DFT results

## amorphous WO3 with 4.1 OH per nm² (a model of tungsten's native oxide), carrying the product of O-H* + Mo(cht)(CO)3 → O-Mo(CO)3(cht·H)*, reaction Mo(CO)3(cht·H)* + H2 → Mo(CO)2(cht·H)(H2)* + CO, A = 1.46 nm², P = 10 Pa
transition-state theory on optB88-vdW//r2SCAN+rVV10 results
remark: not checked against measurements; one patch of a glass that a learned potential made; the precursor's own reaction is doubtful; with estimated vibrations
lg(k/s⁻¹) for the reaction starting from the adsorbed state, 250 °C: -1.9

## bare W(110), reaction C5H15N2Si* → CH3* + C4H12N2Si* at a full inhibitor layer of tris(dimethylamino)(methyl)silane (bound by SiMe(NMe2)3 → SiC5H15N2* + C2H6N*; 1.3 per nm²), 1.48 nm² cell
optB88-vdW//r2SCAN+rVV10 results
remark: r2SCAN+rVV10 missed its lab check on layers' densities and losses; a higher saddle may lie on the way
activation energy barrier: 1.16 eV

## bare TiN(100) slab, Mo(CO)6 adsorbed on a full inhibitor layer of 1,2,4-triazole (bound by triazole → C2H2N3* + ½ H2; 5.6 per nm²), 1.78 nm² surface unit cell
rev-vdW-DF2//r2SCAN+rVV10 results
remark: not checked against measurements
molecular adsorption energy, E(surface + molecule) − E(surface) − E(molecule): -0.54 eV

## a-SiO2 substrate with 4.1 Si-CH3 sites per square nanometre, reaction Ru(PhEt)(Et-chd) → Ru(PhEt)* + Et-chd (Ru(PhEt)(Et-chd) = (1-ethyl-1,4-cyclohexadiene)(ethylbenzene)ruthenium), A = 1.45 nm², P = 10 Pa
transition-state theory on HSE06-D3(BJ)//r2SCAN+rVV10 results
remark: r2SCAN+rVV10 missed its lab check on sticking probabilities; a lower path may exist; an upper limit; from a constrained structure, not a true saddle; may include the release of crowding strain; one patch of a glass that a learned potential made; the slab may have a lower form; with estimated vibrations
E_a(from adsorbed state, 250 °C) in the Arrhenius rate law: 2.80 eV
lg(k/s⁻¹) for the reaction starting from the adsorbed state, 250 °C: -16.5
log10 of the reaction probability per impingement at T = 250 °C: -27.8

## amorphous HfO2 with 6.7 OH/nm², reaction SiMe2(C2H4CF3)(NMe2) → SiMe2(C2H4CF3)* + NMe2* (SiMe2(C2H4CF3)(NMe2) = (dimethylamino)dimethyl(3,3,3-trifluoropropyl)silane), 1.19 nm² surface unit cell
ωB97M-V//r2SCAN+rVV10 results
remark: not checked against measurements; one patch of a glass that a learned potential made; other bonds change too
ΔE_rxn (separated reactants → adsorbed products): -0.79 eV

## amorphous Si3N4 with 4.3 NH2 and 4.3 NH per nm², reaction Ru(acac)2(CO)2 → RuC12H14O6* (in which the surface's Si-N bond parts; Ru(acac)2(CO)2 = bis(acetylacetonato)dicarbonylruthenium), 2.33 nm² cell
HSE06-D3(BJ)//r2SCAN+rVV10 results
remark: r2SCAN+rVV10 missed its lab check on barriers; its edge-sharing tetrahedra may be unusually reactive; one patch of a glass that a learned potential made; the slab has a lower form
transition-state energy relative to the adsorbed state: 1.39 eV
transition-state energy referenced to the reactants at infinite separation: 0.24 eV

## bare NiSi(010) surface, indexed in Pnma with b as the shortest axis, reaction [C6H5N]H* + Hf(NMe2)4 → [C6H5N]Hf(NMe2)3* + HNMe2 (Hf(NMe2)4 = tetrakis(dimethylamido)hafnium) at a full inhibitor layer of aniline (bound by aniline → C6H6N* + H*; 2.7 per nm²), A = 1.13 nm², P = 10 Pa
transition-state theory on r2SCAN+rVV10 results
remark: not checked against measurements; an unconfirmed saddle; other bonds change too; the slab has a lower form; with estimated vibrations
base-10 logarithm of the per-site net rate in s⁻¹ at 150 °C, assuming no competing reactions: -11.1
base-10 logarithm of the per-site net rate in s⁻¹ at 250 °C, assuming no competing reactions: -10.3
base-10 logarithm of the per-site net rate in s⁻¹ at 350 °C, assuming no competing reactions: -9.8

## bare Ru(0001) surface, reaction Si(NCO)4 → Si(NCO)3* + NCO*, 1.01 nm² surface unit cell
optB88-vdW//r2SCAN+rVV10 results
remark: not checked against measurements
energy of the adsorbed products relative to the separated reactants, with surface annealing: -1.93 eV

## hydroxylated rutile SnO2 (110) slab with 4.7 terminal OH/nm² and 4.7 bridging OH/nm², reaction O-H* + MoCl5 → O-MoCl4* + HCl, A = 1.29 nm², P = 10 Pa
transition-state theory on HSE06-D3(BJ)//r2SCAN+rVV10 results
remark: r2SCAN+rVV10 missed its lab check on sticking probabilities; includes a surface proton's move; other bonds change too; sensitive to the slab's thickness; the saddle may be that of another motion
E_a(from adsorbed state, 250 °C) in the Arrhenius rate law: 0.72 eV
lg(k/s⁻¹) for the reaction starting from the adsorbed state, 250 °C: 6.3

## bare Mo(110) versus amorphous Si3N4 with 4.3 F and 4.3 NH per nm², initial uptake of bis(ethylbenzene)molybdenum with no inhibitor, precursor at 10 Pa
transition-state theory on optB88-vdW//r2SCAN+rVV10 (no better than guessing on published processes) results
remark: r2SCAN+rVV10 missed its lab check on sticking probabilities; first steps on ideal surfaces, not a film's selectivity; one patch of a glass that a learned potential made; the slab has a lower form; this approach missed its lab check on selectivity; uptake on Mo(110) may be too high; uptake on fluorinated Si3N4 is rough
log10 of the adsorption rate ratio Mo(110)/fluorinated Si3N4 at 150 °C: 18.1
log10 of the adsorption rate ratio Mo(110)/fluorinated Si3N4 at 250 °C: 15.9
log10 of the adsorption rate ratio Mo(110)/fluorinated Si3N4 at 350 °C: 14.5

## Mo(110) + (2×1)-O(3-fold hollow) at θ = 1/2, HfCl4 adsorbed on a full inhibitor layer of aniline (bound by aniline → C6H6N* + ½ H2; 3.9 per nm²), 1.82 nm² surface unit cell
transition-state theory on r2SCAN+rVV10 results
remark: not checked against measurements; with estimated vibrations
Arrhenius activation energy of molecular desorption at 250 °C: 0.49 eV
log10 of the desorption prefactor of the molecularly adsorbed species in s⁻¹ at 250 °C: 17.4
lg(k_des/s⁻¹), molecular desorption, T = 150 °C: 11.5
lg(k_des/s⁻¹), molecular desorption, T = 250 °C: 12.7

## hydroxylated monoclinic ZrO2(-111), with 4.5 bridging OH per nm², reaction Zr(NMe2)4 → Zr(NMe2)3* + NMe2* (Zr(NMe2)4 = tetrakis(dimethylamido)zirconium) at a full inhibitor layer of acetylacetone (enol) (bound by Hacac + OH* → C5H7O2* + H2O; 3.0 per nm²), 1.33 nm² cell
r2SCAN+rVV10 results
remark: not checked against measurements; from a constrained structure, not a true saddle
transition-state energy referenced to the reactants at infinite separation: 2.95 eV
transition-state energy relative to the adsorbed state: 3.62 eV
ΔE_TS = E_TS(with inhibitor) − E_TS(without inhibitor), best site on each surface: 4.59 eV

## bare Cu(111) surface, reaction Hf(NMe2)4 → C8H23HfN4* + H* (by C-H scission; Hf(NMe2)4 = tetrakis(dimethylamido)hafnium) at a full inhibitor layer of 1,3-diisopropylimidazol-2-ylidene (bound by IiPr → IiPr*; 1.3 per nm²), A = 1.48 nm², P = 10 Pa
transition-state theory on rev-vdW-DF2//r2SCAN+rVV10 results
remark: not checked against measurements; assumes that the H is carried off; with estimated vibrations
base-10 logarithm of the per-site net rate in s⁻¹ at 150 °C, assuming no competing reactions: -15.0
base-10 logarithm of the per-site net rate in s⁻¹ at 250 °C, assuming no competing reactions: -13.2
base-10 logarithm of the per-site net rate in s⁻¹ at 350 °C, assuming no competing reactions: -11.9

## amorphous Al2O3 with 7.2 OH/nm², reaction O-H* + MoCl5 → O-MoCl4* + HCl at a full inhibitor layer of octylphosphonic acid (bound by OctPO3H2 → OctPO3H2*; 4.5 per nm²), 1.11 nm² surface unit cell
optB88-vdW//r2SCAN+rVV10 results
remark: not checked against measurements; from a constrained structure, not a true saddle; one patch of a glass that a learned potential made; the reference layer relaxed to a lower form; the slab has a lower form
transition-state energy referenced to the reactants at infinite separation: 4.61 eV
transition-state energy relative to the adsorbed state: 5.34 eV
ΔE_TS = E_TS(with inhibitor) − E_TS(without inhibitor), best site on each surface: 5.84 eV